DFT results

We ran r²SCAN on ScTaFe2 in P4/mmm and found that its resistivity times mean free path along worst axis is 28.9 ×10⁻¹⁶ Ω m².